Computed values

DFT-HSE06 gives CaAlCrO4 [Pnma] a HSE06 bulk modulus of 199 GPa, a shear modulus calculated with the HSE06 hybrid functional of 125 GPa and a Young's modulus E from the HSE06 hybrid functional of 310 GPa. DFT-HSE06 predicts that LaAcCoAlO6 [F-43m] has a HSE06 bulk modulus of 213 GPa, a shear modulus calculated with the HSE06 hybrid functional of 139 GPa and a Young's modulus E from the HSE06 hybrid functional of 343 GPa. DFT-HSE06 gives zinc-blende BP a HSE06 bulk modulus of 174 GPa, a shear modulus calculated with the HSE06 hybrid functional of 175 GPa and a Young's modulus E from the HSE06 hybrid functional of 394 GPa. Measurements on BP (F-43m) find a bulk modulus of 173 GPa, a shear modulus of 136 GPa and a Young's modulus of 324 GPa. DFT-HSE06 predicts that NdYB2N4 [R32] has a HSE06 bulk modulus of 164 GPa, a shear modulus calculated with the HSE06 hybrid functional of 78 GPa and a Young's modulus E from the HSE06 hybrid functional of 202 GPa. DFT-HSE06 predicts that LuHf2ZrN5 [Cmcm] has a HSE06 bulk modulus of 222 GPa, a shear modulus calculated with the HSE06 hybrid functional of 125 GPa and a Young's modulus E from the HSE06 hybrid functional of 316 GPa. DFT-HSE06 gives SrAl2ThO6 [I4/mmm] a HSE06 bulk modulus of 194 GPa, a shear modulus calculated with the HSE06 hybrid functional of 131 GPa and a Young's modulus E from the HSE06 hybrid functional of 322 GPa. DFT-HSE06 predicts that Sr8Hf3Ge5O24 [Pm-3m] has a HSE06 bulk modulus of 187 GPa, a shear modulus calculated with the HSE06 hybrid functional of 118 GPa and a Young's modulus E from the HSE06 hybrid functional of 292 GPa. DFT-HSE06 predicts that orthorhombic perovskite SrHfO3 [Pnma] has a HSE06 bulk modulus of 165 GPa, a shear modulus calculated with the HSE06 hybrid functional of 98 GPa and a Young's modulus E from the HSE06 hybrid functional of 245 GPa. In experiments on it, the shear modulus is 87.9 GPa (orthorhombic perovskite, ceramic, 298 K, 91% dense, ultrasonic pulse-echo) and the Young's modulus is 194 GPa (perovskite). DFT-HSE06 predicts that GeMoO4 [P21/c] has a HSE06 bulk modulus of 253 GPa, a shear modulus calculated with the HSE06 hybrid functional of 122 GPa and a Young's modulus E from the HSE06 hybrid functional of 315 GPa. DFT-HSE06 gives Ca2MgMoO6 [P21/c] a HSE06 bulk modulus of 147 GPa, a shear modulus calculated with the HSE06 hybrid functional of 85 GPa and a Young's modulus E from the HSE06 hybrid functional of 214 GPa. DFT-HSE06 predicts that Mg2SiO4 [Fd-3m] has a HSE06 bulk modulus of 190 GPa, a shear modulus calculated with the HSE06 hybrid functional of 126 GPa and a Young's modulus E from the HSE06 hybrid functional of 310 GPa. When it is measured, the bulk modulus is 184 GPa (spinel, 300 K) and the shear modulus is 119 GPa (γ, ringwoodite, spinel, single crystal, 298 K). When Mg2SiO4 (orthorhombic, Pnma) is measured, the Young's modulus is 201 GPa (293 K, polycrystal average from single-crystal data).